DFT results

a mean-field microkinetic model on rev-vdW-DF2 (worse than guessing on published processes) run on thermal ALD process for WSi₂ with WF₆ as the first precursor and SiH₄ as the second reactant on Si-terminated tetragonal WSi₂(112), doses: 10 Pa for 2 s then 100 Pa for 10 s, with 5 s purges (remark: this model missed its lab check; some by-products' volatility is assumed; saturation is unsure, as dense layers rebuild the surface; self-limited growth, off the film's composition; the amount may depend on the film's assumed reach) finished: net Si growth per cycle (300 °C) = 7.6 atoms/nm², net W growth per cycle (300 °C) = 5.9 atoms/nm²
a mean-field microkinetic model on r²SCAN+rVV10//rev-vdW-DF2 (worse than guessing on published processes) run on TaSi₂-on-TaSi₂(10-12) thermal ALD (Si-terminated starting surface, TaI₅ pulse, then SiCl₄ pulse, then H₂ pulse), doses: 10 Pa for 2 s then 100 Pa for 10 s then 100 Pa for 10 s, with 5 s purges (remark: this model missed its lab check; growth from the precursor alone may be false; etching; that may be false, as this functional puts deposition too far uphill) finished: net Si growth per cycle (300 °C) = -0.37 atoms/nm², net Ta growth per cycle (300 °C) = -0.18 atoms/nm²
a mean-field microkinetic model on optB88-vdW//rev-vdW-DF2 (worse than guessing on published processes) run on thermal atomic layer deposition of TiSi₂ from TiF₄ and then SiH₃Cl on the silicon-terminated C54-TiSi₂(111) surface, doses: 10 Pa for 2 s then 100 Pa for 10 s, with 5 s purges (remark: this model missed its lab check; some by-products' volatility is assumed; saturation is unsure, as dense layers rebuild the surface; self-limited growth) finished: net Si growth per cycle (300 °C) = 5.4 atoms/nm², net Ti growth per cycle (300 °C) = 2.7 atoms/nm²